With r²SCAN with half a core hole, we obtain for the O atom (of those within 4 Å) whose 1s level changes most at an O vacancy (charge +2) in a-In$_{2}$O$_{3}$ (remark: such values missed their lab check; a learned potential made the glass; some sites aren't minima in HSE06; some sites include a lasting rearrangement of the glass) an onset of the O K-edge absorption (where the cross-section reaches 0.25 Mb, with 1 eV broadening, calibrated to ZnO's measured peak, mean over 29 sites) of 531.05 eV, an onset of the O K-edge absorption (where the cross-section reaches 0.25 Mb, with 1 eV broadening, calibrated to ZnO's measured peak, lowest of 29 sites) of 530.34 eV, an onset of the O K-edge absorption (where the cross-section reaches 0.25 Mb, with 1 eV broadening, calibrated to ZnO's measured peak, highest of 29 sites) of 531.99 eV, a scatter (1σ) of the onset of the O K-edge absorption (over 29 sites) of 0.40 eV, an onset of the O K-edge absorption (where the cross-section reaches 0.25 Mb, with 1 eV broadening, calibrated to ZnO's measured peak, mean over the 17 sites where it's bonded to 3 In) of 530.99 eV and an onset of the O K-edge absorption (where the cross-section reaches 0.25 Mb, with 1 eV broadening, calibrated to ZnO's measured peak, mean over the 11 sites where it's bonded to 4 In) of 531.11 eV.

Calculations on the reaction SiH3Cl* → SiH3* + Cl* on Si-terminated C54-TiSi2(111) precovered with 1.7 C6H6 per nm² (1.82 nm² cell) with harmonic transition-state theory on rev-vdW-DF2 (remark: this method missed its lab check on clean surfaces' barriers; only an estimate, as no saddle converged) yield a log10 of the backward rate constant in s⁻¹ (300 °C, per site at unit coverages) of 8.7 and a log10 of the reaction probability per collision from the gas (300 °C, if the layer doesn't block it) of -0.6.

Calculations on the etch step (*N)2(*NH)HfF + HF(g) + H2O(g) → (*N)2HfF2···*NH2 + H2O(g) (HF adding across the Hf-N back bond (to *NH), with H2O as the proton's relay; Hf in place of the reacting Si atom; the site also has a dative bond to *NH) on β-Si$_{3}$N$_{4}$(0001) with a mixed termination of 6.0 NH$_{2}$ nm⁻² and 6.0 NH nm⁻² (1.50 nm² cell) with rev-vdW-DF2//r²SCAN+rVV10 (remark: not checked against measurements) yield a co-adsorption energy of both molecules before reaction (negative if bound) of -1.41 eV.

With r²SCAN ΔSCF on r²SCAN+rVV10 geometries, we obtain for a Hf atom (bonded to 4 O, and to 2 O of the surface) of intact adsorbed Hf(OtBu)4 on hydroxyl-covered monoclinic HfO$_{2}$($\bar{1}$11) with OH densities of 2.3 nm⁻² (terminal) and 2.3 nm⁻² (bridging) (coverage 0.57 per nm²) (remark: not checked against measurements; less sure for a transition metal in a compound) a core-level Hf 4f7/2 binding-energy shift (relative to Hf bonded to 4 O in gaseous Hf(OtBu)4) of 0.29 eV, an initial-state part of the Hf 4f7/2 shift (relative to Hf bonded to 4 O in gaseous Hf(OtBu)4) of 1.31 eV and a final-state (screening) part of the Hf 4f7/2 shift (relative to Hf bonded to 4 O in gaseous Hf(OtBu)4) of -1.02 eV.

With harmonic transition-state theory on RPBE//rev-vdW-DF2, we obtain for the reaction Ir(C2H4)2(Cp)* → Ir(cyclo[CCHCHCHCH])(C2H4)2* + H* on Ir(111) precovered with 1.9 (Cp) per nm² (1.61 nm² cell) (remark: the layer has a lower arrangement that the search missed; the barrier may be too high, as the path starts above the reactants' lowest state; may be too fast, as any rise to the separated fragments isn't counted; the reactant is unbound in this method, so this means little) a log10 of the forward rate constant in s⁻¹ (200 °C) of 6.0, a log10 of the forward rate constant in s⁻¹ (300 °C) of 7.1 and a log10 of the forward rate constant in s⁻¹ (400 °C) of 7.9.

Calculations on interstitial Ni in α-Al2O3 [R-3c] (charge -1, spin 1/2, about C1 symmetry, nucleus: Al with 5 O at 1.79 to 2.15 Å and 1 Ni at 2.18 Å, 2.18 Å from the atom with the most spin) with HSE06 (remark: this charge is never the stable one) yield a quadrupole coupling eQVzz/h of ²⁷Al of -10.2 MHz, a field-gradient asymmetry η of 0.39, a net spin on the atom (in its Voronoi cell) of 0.026 electrons, a net s spin on the atom (in its PAW sphere) of 0.012 electrons, a net p spin on the atom (in its PAW sphere) of 0.005 electrons and a net d spin on the atom (in its PAW sphere) of 0.001 electrons.

With r²SCAN+rVV10//rev-vdW-DF2, we obtain for the cleavage of SiHCl$_{3}$* into SiHCl$_{2}$* and Cl* on the (111) face of Ni/Si-terminated NiSi predosed with 0.6 iPr-dad per square nanometre (1.54 nm² cell, iPr-dad: 1,4-diisopropyl-1,4-diazabutadiene) (remark: the same calculation in rev-vdW-DF2 missed its lab check on clean surfaces' barriers; the path may rise further; any barrier to entering the layer is left out; only an estimate, as no saddle converged) an energy of the transition state relative to the gas-phase reactant of -0.29 eV.

With HISS, we obtain for interstitial O near the interface of SiO2 on Si0.5Ge0.5(001) strained to Si (1.0 Å into the Si0.5Ge0.5 from interface 2, bonded to 2 Si at charge 0) (remark: one site in one model; shallow levels aren't counted) a stable charge across the gap of Si0.5Ge0.5 of 0.00 e.